Computed values

Bi1 Sb5 Se1 Te8 (Cm), nanosheet, thickness of 2 layers / rVV10 / electron effective mass 0.09 m_e
Ge1 Li2 Ra1 Se1 Te3 (Cm) / PET-MAD-S 1.6 (machine-learned potential) / bulk modulus 26 GPa
Ba₂MgAu₆Si (barium magnesium gold silicide) (R3̄m) / vdW-DF3-opt1 (remark: doubtful: it includes the strain energy of another functional's geometry) / formation energy -0.54 eV/atom
MgZn₇O₈ (magnesium zinc oxide) (R3m) / HISS / calculated widest gap near the Fermi level 3.482 eV / calculated gap between filled and empty levels 3.482 eV